Within HSE06 hybrid DFT, InLiSb2 (space group Pca21) is found to have a calculated energy gap of 0.26 eV.

Within r²SCAN+rVV10, OF6C (space group Cm) is found to have a bulk elastic modulus of 9 GPa.

pyrochlore Hf2Y2O7 (space group Fd-3m) was studied in PBE0, where its E_form equals -3.69 eV atom⁻¹.

Ni2AsO4Cl (space group I41/amd) was studied in r²SCAN+U, where its calculated E_g (direct) equals 3.17 eV.